We ran LDA on Zr5AsSb3 (P63/mcm) and found that its formation energy is -0.95 eV per atom.